Calculated properties

monoclinic RbLiZnCl4 (P2_1/m, monoclinic) was studied in r2SCAN+rVV10, where its distance to the next valence band equals 0.30 eV.
rhombohedral FrAgF6 (R-3m, rhombohedral) was studied in DFT (r2SCAN), where its distance to the next valence band equals 0.00 eV.
Within r2SCAN+rVV10, Fr2PoCl6 (Fm-3m) is found to have a distance to the next valence band of 0.45 eV.
Within r2SCAN+rVV10, tetragonal CaIn2Te4 (I4/m, tetragonal) is found to have a distance to the next valence band of 0.00 eV.
rhombohedral Dy3TmS6 (R-3, rhombohedral) was studied in r2SCAN+rVV10, where its distance to the next valence band equals 0.00 eV.
Within DFT (r2SCAN), tetragonal LiBaAgSiS4 (I-4, tetragonal) is found to have a distance to the next valence band of 0.98 eV.
hexagonal Zn3(BO3)(PO4) (P-6, hexagonal) was studied in DFT (r2SCAN), where its distance to the next valence band equals 0.00 eV.
Within DFT (r2SCAN), triclinic BaYF6 (P-1, triclinic) is found to have a distance to the next valence band of 0.00 eV.
Within DFT (r2SCAN), cubic ordered Ba0.75Sr0.25O (Pm-3m, cubic) is found to have a distance to the next valence band of 0.00 eV.
triclinic C17H20F2N4O3S (P1, triclinic) was studied in r2SCAN+rVV10, where its distance to the next valence band equals 0.63 eV.
Within DFT (r2SCAN), rhombohedral K2Hf3OF12 (R-3m, rhombohedral) is found to have a distance to the next valence band of 0.00 eV.
trigonal AgScTe2 (P-3m1, trigonal) was studied in r2SCAN+rVV10, where its distance to the next valence band equals 0.00 eV.
triclinic C13H9N3O6S4 (P-1, triclinic) was studied in r2SCAN+rVV10, where its distance to the next valence band equals 0.05 eV.
Within r2SCAN+rVV10, monoclinic NaSr2SbBr8 (P2/m, monoclinic) is found to have a distance to the next valence band of 0.48 eV.
Within DFT (r2SCAN), cubic Ba6ZrO8 (Fm-3m, cubic) is found to have a distance to the next valence band of 0.00 eV.
Within r2SCAN+rVV10, Rb2HgCl4 (P21/m) is found to have a distance to the next valence band of 0.00 eV.